Computed values

compound & space group & method & result \\
\hline
Al₄Zn₂La & Cmmm & r2SCAN & interband part of Im ε(ω) at a photon energy of 3 eV 16; interband part of Im ε(ω) at a photon energy of 5 eV 4.3 \\
EuRbGeS₄ & P2₁ & r2SCAN+rVV10 & minimum germanium–sulfur bond distance d_min 2.19 angstrom; minimum europium–sulfur bond distance d_min 2.85 angstrom; minimum rubidium–sulfur bond distance d_min 3.31 angstrom \\
K₂B₁₂F₁₂ & C2/c & r2SCAN & energy above the convex hull 105 meV per atom; cohesive energy E_c 5.34 eV per atom; theoretical density 2.18 g/cm^3 \\
Cu₂Pd₃Sr₃ & Cmcm & r2SCAN & bare intraband plasma frequency ħω_p 3.17 eV; minimum Drude plasma frequency over polarization directions 2.67 eV; energy of the lowest-lying plasmon 7.11 eV; −Re(ε)/Im(ε) at a wavelength of 633 nm 0.11; fraction of incident sunlight absorbed by an opaque specimen 48 %; visible transmittance T_vis at a film thickness of 10 nm 38 % \\
SnCr₂ZnO₆ & R3 & r2SCAN+U shifted to the HSE06 gap & long-wavelength limit of the optical refractive index n_∞ 2.10; electronic part of the relative permittivity (ε_el) 4.39; index of refraction n for 589 nm light 2.15; optical birefringence (λ → ∞) 0.018; birefringence at 589 nm 0.017; constringence 29 \\
Zr₅Y & Amm2 & r2SCAN & bulk modulus B_0 82 GPa \\
SnInRh & F-43m & r2SCAN & minimum rhodium–indium bond distance d_min 2.74 angstrom; minimum rhodium–tin bond distance d_min 2.74 angstrom \\
Ca3BiMn4O12 & Pm & r2SCAN+U & single-crystal elastic constant C11 293 GPa; single-crystal elastic constant C12 145 GPa; single-crystal elastic constant C13 117 GPa; single-crystal elastic constant C22 288 GPa; single-crystal elastic constant C23 119 GPa; single-crystal elastic constant C33 273 GPa \\